Simulation summary

flake-C13 adsorbed on Ru(10-15), flake-C13: three fused rings of six bare carbon atoms, around one that they share / r2SCAN+rVV10//rev-vdW-DF2 (remark: the same calculation in rev-vdW-DF2 missed its lab check) / formation energy referenced to gas-phase CH₄ and H₂: 20.39 eV
α-quartz SiO2 (space group P3221), Nb on Si's site, charge 0, spin 1/2, about C2 symmetry, nucleus: O with 2 Si at 1.61 to 1.62 Å, 3.55 Å from the atom with the most spin, mean of 2 alike / hybrid DFT (HSE06) / smallest-magnitude principal value of the ¹⁷O hyperfine tensor: -0.01 MHz / intermediate-magnitude principal value of the ¹⁷O hyperfine tensor: -0.19 MHz / largest-magnitude principal value of the ¹⁷O hyperfine tensor: -1.03 MHz / core-polarization contribution to the ¹⁷O isotropic hyperfine coupling constant: 0.11 MHz